Computed values

hybrid DFT (HSE06) run on monoclinic MgCa3Ge8O20 (Pm) finished: calculated energy band gap = 4.7 eV
r2SCAN+D4 run on triclinic CuRb4Si2O7 (P-1), S_O defect (site 3 of 4), 1/14 substitution finished: substitution energy = 2.5 eV
PET-OMAD-S (machine-learned potential) run on triclinic TaHf4VC6 (P1), Va_C[0] defect (next to 4 Hf and 2 V), relative to the pure elements, supercell of 36 atoms finished: ΔEf = 0.7 eV
DFT (r2SCAN) run on Cd2CoAs2O8 (P-1) finished: largest single-site spin moment (m_max) = 2.672 μ_B